Computed values

* alpha-Al2O3 (space group R-3c), F on O's site next to interstitial H, charge -1, spin 1/2, about C1 symmetry, nucleus: Al with 6 O at 1.79 to 2.00 Å, 3.22 Å from the atom with the most spin: HSE06 (remark: this charge is never the stable one; the isotropic part lacks core polarization) a_iso(²⁷Al) 48.1 MHz, ²⁷Al anisotropic hyperfine constant b (A∥ = a + 2b) 2.09 MHz
* 2H-AlN, As_N center, charge +2, spin 1, about Cs symmetry, nucleus: Al with 3 N at 1.84 to 1.86 Å and 1 As at 2.31 Å, 2.31 Å from the atom with the most spin: PBEsol on HSE06 geometries (remark: the isotropic part lacks core polarization) a_iso(²⁷Al) -7.60 MHz, ²⁷Al anisotropic hyperfine constant b (A∥ = a + 2b) 1.27 MHz